First-principles data

At the HSE06@PBE level, zinc metasilicate (ZnSiO$_{3}$) (#155) ((0001) biaxial strain, ε = +2%) shows a calculated electronic band gap of 4.56 eV.
According to MACE-MPA-0+D3(BJ) (machine-learned potential), Ga$_{2}$NAs (#156) ((0001) biaxial strain, ε = -2.4%) has a strain energy E$_{s}$ of 7.275 meV per atom and an avg. in-plane stress (+ = tension) of -2.806 GPa.
At the MACE-MPA-0 (machine-learned potential) level, bismuth tantalate (BiTaO$_{4}$) (#65) (starting from the P2/m structure) shows an energy relative to the Cmmm phase of 0.00 meV per atom.
According to MACE-MPA-0 (machine-learned potential), Ti$_{3}$Nb$_{3}$Al$_{2}$C$_{4}$ (#164) ((0001) biaxial strain, ε = +2%) has a volume per atom of 13.5 Å³/atom.
At the GGA-PBE level, TiHf$_{2}$VSi$_{4}$ (#47) shows a ΔH$_{f}$ of -0.39 eV atom⁻¹.
According to rev-vdW-DF2, 2H-tungsten ditelluride (uniaxial strain ε = +1.5% along [1-100]) (remark: without LO-TO splitting) has a highest-frequency Γ mode without LO–TO splitting of 234 cm⁻¹.
According to PBE+D3(BJ), W2S3Se (P3m1) (+0.5% biaxial strain in the (0001) plane) has a lattice parameter a of 3.200 Å, a c lattice constant of 12.28 Å, a theoretical density of 8.279 g/cm3, an avg. NN distance r$_{NN}$ of 2.433 Å, a shortest bond length from S to its first coordination sphere of 2.409 Å and a distance from S to its farthest first-shell neighbor of 2.418 Å.
According to MACE-MPA-0 (machine-learned potential), Sc$_{2}$Ti$_{2}$O$_{7}$ (#227) has a polycrystalline longitudinal elastic wave velocity v$_{l}$ of 8.825 km s⁻¹, a transverse wave speed c$_{T}$ in a polycrystalline solid of 4.848 km s⁻¹ and a Debye temperature from elastic wave velocities of 725.6 K.